Calculated properties

[HISS] CuCo2Te4 (#141): density of states within about 0.4 eV of the Fermi energy = 0.232 states/eV per atom